First-principles data

[r2SCAN+D3(BJ)] monoclinic USbAsO6 (space group Cm), 1 + 1 superlattice: density = 6.863 g/cm³, mean distance to the nearest neighbour = 1.862 Å, lattice constant a = 13.22 Å, lattice constant b = 3.983 Å, lattice constant c = 5.003 Å, β of the conventional cell = 103.0 °
[hybrid DFT (HSE06)] tetragonal BaSrSn2N4 (space group I-4), 1 + 1 superlattice: density = 6.063 g/cm³, mean distance to the nearest neighbour = 2.216 Å, lattice constant a = 5.983 Å, lattice constant c = 7.933 Å, mean distance from Ba to its 4 nearest neighbours = 2.706 Å, mean distance from Sr to its 4 nearest neighbours = 2.610 Å
[DFT (r2SCAN)] orthorhombic BaCaCu2AsSb (space group Pmma), 1 + 1 superlattice: density = 5.598 g/cm³, mean distance to the nearest neighbour = 2.728 Å, lattice constant a = 8.860 Å, lattice constant b = 4.398 Å, lattice constant c = 7.630 Å, mean distance from Ca to its 12 nearest neighbours = 3.312 Å
[DFT (PBEsol)] CrCoSi (space group P63/mmc): density = 6.957 g/cm³, mean distance to the nearest neighbour = 2.339 Å, lattice constant a = 3.958 Å, lattice constant c = 4.893 Å, mean distance from Si to its 11 nearest neighbours = 2.482 Å
[DFT (r2SCAN)] In2AlGaN2As2 (space group Pc), 2 + 2 superlattice: density = 5.540 g/cm³, mean distance to the nearest neighbour = 2.116 Å, lattice constant a = 6.148 Å, lattice constant b = 7.533 Å, lattice constant c = 6.527 Å, β of the conventional cell = 90.02 °
[DFT (r2SCAN)] orthorhombic LaYIr2Zn (space group Pmmn), 2 + 2 superlattice: density = 10.72 g/cm³, mean distance to the nearest neighbour = 2.735 Å, lattice constant a = 5.902 Å, lattice constant b = 8.467 Å, lattice constant c = 8.401 Å, mean distance from La to its 15 nearest neighbours = 3.335 Å
[DFT (PBEsol)] hexagonal Sc2Co3Ir3B4 (space group P6/mmm), 1 + 1 superlattice: density = 10.66 g/cm³, mean distance to the nearest neighbour = 2.194 Å, lattice constant a = 5.269 Å, lattice constant c = 5.743 Å, mean distance from Ir to its 4 nearest neighbours = 2.173 Å, mean distance from Co to its 4 nearest neighbours = 2.014 Å
[DFT (r2SCAN)] monoclinic TaMoV2C2 (space group Pm): density = 9.316 g/cm³, mean distance to the nearest neighbour = 2.064 Å, lattice constant a = 4.666 Å, lattice constant b = 2.963 Å, lattice constant c = 5.199 Å, β of the conventional cell = 92.82 °
[DFT (r2SCAN)] orthorhombic RuPtCuAl3 (space group Cmmm), 1 + 1 superlattice: density = 9.047 g/cm³, mean distance to the nearest neighbour = 2.565 Å, lattice constant a = 4.260 Å, lattice constant b = 12.85 Å, lattice constant c = 5.910 Å, mean distance from Ru to its 14 nearest neighbours = 2.755 Å
[DFT (r2SCAN)] hexagonal Li2TaNbO4 (space group P-6m2), 3 + 3 superlattice: density = 7.688 g/cm³, mean distance to the nearest neighbour = 2.114 Å, lattice constant a = 2.898 Å, lattice constant c = 31.33 Å, mean distance from Nb to its 6 nearest neighbours = 2.135 Å, mean distance from Ta to its 6 nearest neighbours = 2.141 Å
[hybrid DFT (HSE06)] rhombohedral CeSnO4 (space group R-3m), 2 + 2 superlattice: density = 7.465 g/cm³, mean distance to the nearest neighbour = 2.195 Å, lattice constant a = 3.717 Å, lattice constant c = 36.00 Å, mean distance from Ce to its 8 nearest neighbours = 2.322 Å, mean distance from Sn to its 8 nearest neighbours = 2.216 Å
[DFT (r2SCAN)] Cu2Zn2Ge (space group P-3m1): density = 7.609 g/cm³, mean distance to the nearest neighbour = 2.452 Å, lattice constant a = 4.061 Å, lattice constant c = 5.050 Å, mean distance from Cu to its 11 nearest neighbours = 2.591 Å
[DFT (r2SCAN)] tetragonal SrMgBi (space group I4/mmm): density = 5.674 g/cm³, mean distance to the nearest neighbour = 3.256 Å, lattice constant a = 4.690 Å, lattice constant c = 17.07 Å, mean distance from Bi to its 9 nearest neighbours = 3.315 Å
[DFT (r2SCAN)] orthorhombic MoIrCo2 (space group Amm2): density = 13.28 g/cm³, mean distance to the nearest neighbour = 2.568 Å, lattice constant a = 4.218 Å, lattice constant b = 5.298 Å, lattice constant c = 9.090 Å, mean distance from Mo to its 12 nearest neighbours = 2.624 Å
[DFT (r2SCAN)] orthorhombic LiMgYAg (space group Pmm2), 2 + 2 superlattice: density = 4.370 g/cm³, mean distance to the nearest neighbour = 2.992 Å, lattice constant a = 4.816 Å, lattice constant b = 4.921 Å, lattice constant c = 7.313 Å, mean distance from Mg to its 8 nearest neighbours = 3.059 Å
[DFT (r2SCAN)] rhombohedral Ta3Nb3GaPt (space group R3), 1 + 1 superlattice: density = 13.07 g/cm³, mean distance to the nearest neighbour = 2.640 Å, lattice constant a = 7.309 Å, lattice constant c = 8.950 Å, mean distance from Nb to its 14 nearest neighbours = 3.004 Å, mean distance from Ta to its 14 nearest neighbours = 3.002 Å